First-principles data

r2SCAN predicts that Ge3O4 [P42/mbc] has a nearest-neighbour bond length d(Ge–O) of 1.90 angstrom.

r2SCAN predicts that Sc8As3PSe3 [R-3m] has a nearest-neighbour bond length d(Sc–P) of 2.61 angstrom, a nearest-neighbour bond length d(Sc–As) of 2.66 angstrom and a nearest-neighbour bond length d(Sc–Se) of 2.75 angstrom.